At the GGA-PBEsol level, cubic ScPb₂SbO₆ [Fm3̄m] (+4.5% (001) biaxial strain) shows a total energy per atom referenced to zero strain of 45.56 meV per atom and an average in-plane stress (σxx + σyy)/2 (tensile > 0) of 11.29 GPa.

At the SevenNet-l3i5 (machine-learned potential) level, orthorhombic CoNiSi₂ [Pmn2₁] (+3% (100) biaxial strain) (remark: doubtful: it relaxed to a cell whose proportions differ from the given one's by over 8%) shows a total energy per atom referenced to zero strain of 7.445 meV per atom and an average in-plane stress (σxx + σyy)/2 (tensile > 0) of 3.930 GPa.

At the GGA-PBEsol level, PbSn4S5 [I4/mmm] (+1% uniaxial strain along [110]) shows a total energy per atom referenced to zero strain of 1.036 meV per atom and a uniaxial tensile stress (negative in compression) of 1.414 GPa.

At the GGA-PBEsol level, wurtzite InP (-1.6% [11̄00] uniaxial strain) shows a total energy per atom referenced to zero strain of 1.782 meV per atom and a uniaxial tensile stress (negative in compression) of -1.402 GPa.

At the GGA-PBE level, trigonal ZnS [P3m1] (-1.2% (0001) biaxial strain) shows a total energy per atom referenced to zero strain of 2.964 meV per atom and an average in-plane stress (σxx + σyy)/2 (tensile > 0) of -1.767 GPa.

According to DFT-LDA, monoclinic ordered In₀.₇₅Al₀.₂₅As [Cm] (+1.5% shear deformation between [001] and [010]) has a total energy per atom referenced to zero strain of 0.627 meV per atom and a tangential stress of 0.518 GPa.

At the PET-OMAD-S+D3(BJ) (machine-learned potential) level, Ga3AlN4 [P3m1] (-2.25% uniaxial strain along [0001], other dimensions held) shows a total energy per atom referenced to zero strain of 6.727 meV per atom and a uniaxial tensile stress (negative in compression) of -8.826 GPa.

At the GFN1-xTB (tight binding) level, SiSn [P3m1] (-1.5% biaxial strain in the (0001) plane) shows a total energy per atom referenced to zero strain of 3.347 meV per atom and an average in-plane stress (σxx + σyy)/2 (tensile > 0) of -1.308 GPa.

At the PET-OMat-S+D3(BJ) (machine-learned potential) level, CdI2-type MgBr₂ (+1% biaxial (0001) strain at constant perpendicular cell length) shows a total energy per atom referenced to zero strain of 1.361 meV per atom and an average in-plane stress (σxx + σyy)/2 (tensile > 0) of 0.783 GPa.

According to PET-OMat-S+D3(BJ) (machine-learned potential), hexagonal ordered GaSe₀.₅S₀.₅ [P6̄m2] (-1.5% (0001) biaxial strain) has a total energy per atom referenced to zero strain of 4.348 meV per atom and an average in-plane stress (σxx + σyy)/2 (tensile > 0) of -2.073 GPa.

At the GGA-PBEsol level, monoclinic NiP₂ (+1.6% (100) biaxial strain) shows a total energy per atom referenced to zero strain of 9.272 meV per atom and an average in-plane stress (σxx + σyy)/2 (tensile > 0) of 6.452 GPa.

At the GFN1-xTB (tight binding) level, In3GaN4 [Pm] (+1.2% shear strain between [010] and [100]) shows a total energy per atom referenced to zero strain of 0.198 meV per atom and a tangential stress of 0.321 GPa.

At the PET-OMat-S (machine-learned potential) level, MoWO6 [P4mm] (-1.2% uniaxial strain along [110]) shows a total energy per atom referenced to zero strain of 3.056 meV per atom and a uniaxial tensile stress (negative in compression) of -5.637 GPa.

According to PET-MAD-S 1.6 (machine-learned potential), In2Ga3AlN6 [P3m1] (-0.8% biaxial strain in the (11-20) plane) has a total energy per atom referenced to zero strain of 1.696 meV per atom and an average in-plane stress (σxx + σyy)/2 (tensile > 0) of -2.703 GPa.

According to PET-OMAD-S+D3(BJ) (machine-learned potential), trigonal ordered W₀.₂₅Mo₀.₇₅S₁.₅Se₀.₅ [P3m1] (+1% (0001) biaxial strain) has a total energy per atom referenced to zero strain of 2.978 meV per atom and an average in-plane stress (σxx + σyy)/2 (tensile > 0) of 2.788 GPa.

At the PET-MAD-S 1.6 (machine-learned potential) level, rocksalt AgF [Fm3̄m] (+2.25% biaxial (001) strain at constant perpendicular cell length) shows a total energy per atom referenced to zero strain of 7.098 meV per atom and an average in-plane stress (σxx + σyy)/2 (tensile > 0) of 3.142 GPa.